Simulation summary

Crystal & System & Method & Remark & Result \\
\hline
Cl–H bond cleavage in HCl* on Si-terminated NbSi$_2$(10-12) precovered to 13.7 O per nm² & cell cross-section 1.53 nm^2 & r2SCAN+rVV10//rev-vdW-DF2 & the same calculation in rev-vdW-DF2 missed its lab check on clean surfaces' barriers; the layer has a lower arrangement that the search missed; the surface itself rearranges; counts from the reactant's rearranged layer; the top may be too high, as its layer is in a higher form than the reactant's; may include a further rebuilding of the surface; a lower path, on which other bonds change too, may exist; any barrier to entering the layer is left out; no saddle, as the path falls straight to the products & E$_a$,app along the proposed path (gas-phase reactant as reference) -0.10 eV \\
the reaction Al(N(CH3)2)(Me-amd)* → Al(Me-amd)* + N(CH3)2* on Al/Ru-terminated RuAl(110) & Me-amd: N,N'-dimethylacetamidinate & harmonic transition-state theory on rev-vdW-DF2 & this method missed its lab check on barriers & base-10 logarithm of the forward reaction rate constant in s⁻¹ at 200 °C 5.2; base-10 logarithm of the forward reaction rate constant in s⁻¹ at 300 °C 6.6; base-10 logarithm of the forward reaction rate constant in s⁻¹ at 400 °C 7.5; common logarithm of the rate constant of the back reaction in s⁻¹ per site, at 300 °C and unit coverages 9.5 \\
antiparallel bilayer of H-WTe2 on GaS in AbbA AcA stacking & stacking listed bottom to top, anions in uppercase, layers strained to a common in-plane lattice constant & HSE06-D3(BJ) on r2SCAN+rVV10 geometries & not checked against measurements & electrostatic potential difference (vacuum above minus vacuum below) -22.8 mV \\
*CH$_3$CH(CH$_3$)OH → *CH$_3$C(CH$_3$)OH + *H on Rh(111) predosed with chlorine to 6.0 atoms nm⁻² & cell cross-section 1.01 nm^2 & optB88-vdW//rev-vdW-DF2 & the same calculation in rev-vdW-DF2 missed its lab check on clean surfaces' barriers; the barrier may be too high, as the path starts above the reactants' lowest state; the barrier may be too low, as DFT didn't follow the whole path; any barrier to entering the layer is left out & energy of the activated complex relative to the reactant in the gas phase 0.06 eV \\
Cl-decorated MoS$_2$ single layer, 8.6 Cl adatoms per nm² & 1.40 nm^2 surface supercell & r2SCAN+rVV10 & a rebuilt layer, which a real surface needn't reach; its electronic state is in doubt & initial-state mean Bader charge of the surface sulfur atoms that go on to bond 1 added Cl -0.66 e; mean net atomic charge (Bader) after modification, surface S with 1 added Cl neighbours -0.15 e; pre-modification average S–Mo back-bond distance (bonds that remain unbroken) at surface S sites that bind 1 added Cl 2.403 angstrom; average backbond length to Mo after the modification for surface S bound to 1 of the added Cl (intact backbonds only) 2.370 angstrom \\
melt-quenched amorphous InGaZnO$_4$ (quench rate 3 K/ps) & Zn atom (bonded to 5 O; 3.58 Å from the defect) at an O vacancy holding one H (charge -1; as H on metal; the missing O was bonded to 2 In and 2 Zn; nearest metals In at 1.7 Å, Zn at 1.9 Å, In at 2.1 Å, Zn at 2.4 Å and Ga at 3.4 Å) & r2SCAN & not checked against measurements; a learned potential made the glass; it may ionize in a larger cell; metals trap two of the electrons, and in HSE06 such forms are almost never as stable as charge +1; without the cell's charged background, about 0.2 eV higher per unit of positive charge; with the core hole its sign may differ & initial-state Zn 1s core-level binding energy shift relative to the Zn average in the defect-free film 0.00 eV; Zn 1s binding energy shift in the initial-state approximation, relative to the same atom without the defect 0.15 eV \\
α-cristobalite SiO$_2$ (101) with silanol number α$_{OH}$ = 4.9 nm⁻² (single silanols) & Co atom (in C2CoNO3; bonded to N and 2 C, and to O of the surface) of the adsorbed product of the step Co(CO)3(NO) → Co(CO)2(NO)* + CO, adsorbed at a surface density of 0.61 × 10¹⁴ per cm² & HSE06 ΔSCF on r2SCAN+rVV10 geometries & not checked against measurements; the product may have lower forms; less sure for a transition metal in a compound & Co 2p3/2 CLS (ref. Co bonded to N and 3 C in Co(CO)$_3$(NO) gas) -1.31 eV \\
singly coordinated O bonded to one Hf near the a-HfO$_2$/monolayer MoS$_2$ interface & 1.4 Å into the amorphous HfO2 from interface 1, total charge 0, reaction: O-H + H′2 → O-H′ + HH′ & RPBE & one path at one site in one model; more than one step, with one saddle converged; not checked against measurements & activation energy of the forward reaction 1.19 eV; E$_a$,rev 1.18 eV \\